[r2SCAN+SOC] TaNbW₂ (110) (Fm3̄m, no. 225), film 11.3 angstroms in thickness: surface energy γ = 2.99 J m-2
[SOGGA] Mn₂Pt₆Ni (001) (Fmmm, no. 69), film 11.6 angstroms in thickness (remark: not the ground state; doubtful: it includes the strain energy of another functional's geometry): surface energy γ = 2.49 J m-2
[GGA-PBEsol] ThCrS3 (Pnma), (100) surface, 3.5 Å film (remark: not the ground state): surface energy γ = 0.65 J m-2
[EAM (force field)] PtAu₄Cu₅ (110) (P4/mmm, no. 123), film 7.9 angstroms in thickness: surface energy γ = 1.51 J m-2
[MACE-MPA-0 (machine-learned potential)] MoPt₃ (110) (Pmmm, no. 47), film 6.8 angstroms in thickness: surface energy γ = 1.78 J m-2
[HSE] Ca5S4Se (C2/m), (110) surface, 7.6 Å film: surface energy γ = 1.06 J m-2
[r²SCAN] Ni₃Ga₂Al (110) (P4/mmm, no. 123), film 4.0 angstroms in thickness: surface energy γ = 1.45 J m-2
[r²SCAN] AuAsO₃ (100) (C2/m, no. 12), film 7.3 angstroms in thickness: surface energy γ = 0.67 J m-2
[HSE] Sc₂PdCu (110) (P4/mmm, no. 123), film 4.6 angstroms in thickness (remark: doubtful: it includes the strain energy of another functional's geometry): surface energy γ = 1.23 J m-2
[PET-OMat-S (machine-learned potential)] alpha-VIr (100) (Cmmm, no. 65), film 8.6 angstroms in thickness: surface energy γ = 2.88 J m-2
[MACE-MPA-0 (machine-learned potential)] RbKPt₂O₄ (010) (Amm2, no. 38), film 4.7 angstroms in thickness: surface energy γ = 0.18 J m-2
[r2SCAN+SOC] Pt₃Ag₂ (101̄1) (R3̄m, no. 166), film 9.6 angstroms in thickness (remark: doubtful: it includes the strain energy of another functional's geometry): surface energy γ = 1.66 J m-2
[HSE] FeCo₄ (110) (I4/m, no. 87), film 4.4 angstroms in thickness (remark: doubtful: it includes the strain energy of another functional's geometry): surface energy γ = 2.46 J m-2
[rMS-RPBEl] Ti2TaMo6 (C2/m), (010) surface, 19.8 Å film (remark: doubtful: it includes the strain energy of another functional's geometry): surface energy γ = 2.83 J m-2
[r²SCAN] TiPt8 (I4/mmm), (100) surface, 12.4 Å film: surface energy γ = 2.31 J m-2
[r²SCAN] CuInS₂ (010) (Pna2₁, no. 33), film 11.6 angstroms in thickness: surface energy γ = 0.50 J m-2
[r²SCAN] ZrNi2Cu (I4/mmm), (100) surface, 7.6 Å film: surface energy γ = 2.16 J m-2
[HISS] MgZn₄S₄Te (112̄0) (R3m, no. 160), film 3.9 angstroms in thickness (remark: doubtful: it includes the strain energy of another functional's geometry): surface energy γ = 0.32 J m-2
[r²SCAN] V₂GaC (112̄0) (R3̄m, no. 166), film 5.8 angstroms in thickness: surface energy γ = 2.59 J m-2
[PET-OMAD-S (machine-learned potential)] AgInBi (F-43m), (110) surface, 9.6 Å film: surface energy γ = 0.50 J m-2
[GGA-PBEsol] K2Ag2GeS4 (Fddd), (001) surface, 10.4 Å film: surface energy γ = 0.21 J m-2
[HSE] La2Fe2P2N (C2/m), (110) surface, 6.9 Å film (remark: doubtful: it includes the strain energy of another functional's geometry): surface energy γ = 1.18 J m-2
[EAM (force field)] Fe3CoPt4 (P4/mmm), (110) surface, 5.7 Å film: surface energy γ = 2.64 J m-2
[GGA-PBEsol] Mn₅Si (101̄0) (P6̄2m, no. 189), film 3.7 angstroms in thickness (remark: doubtful): surface energy γ = 3.02 J m-2
[MS1] PbTe2 (I4/mcm), (100) surface, 6.9 Å film (remark: doubtful: it includes the strain energy of another functional's geometry): surface energy γ = 0.22 J m-2
[PET-OMat-S (machine-learned potential)] Fe (111) (Fm3̄m, no. 225), film 9.8 angstroms in thickness: surface energy γ = 2.49 J m-2; vs observed: Fe (phase not stated): mean surface energy = 1.95 J/m² (solid-vapor surface)
[r²SCAN] LaPdIn₄ (110) (Cmcm, no. 63), film 13.2 angstroms in thickness: surface energy γ = 0.91 J m-2
[PET-OMat-S (machine-learned potential)] CdZn₃Se₂Te₂ (112̄0) (R3m, no. 160), film 10.5 angstroms in thickness: surface energy γ = 0.23 J m-2
[r²SCAN] Sr₂SiO₄ (010) (P2₁/m, no. 11), film 14.2 angstroms in thickness: surface energy γ = 0.72 J m-2
[BEEF-vdW] Hf₃CoGa₃ (100) (C2/m, no. 12), film 9.3 angstroms in thickness (remark: doubtful: it includes the strain energy of another functional's geometry): surface energy γ = 1.90 J m-2
[optB88-vdW] HfTaC2 (P4/nmm), (100) surface, 9.6 Å film (remark: doubtful: it includes the strain energy of another functional's geometry): surface energy γ = 3.69 J m-2
[GGA-PBEsol] Ru₂CuAl₆ (100) (C2/m, no. 12), film 8.4 angstroms in thickness: surface energy γ = 1.71 J m-2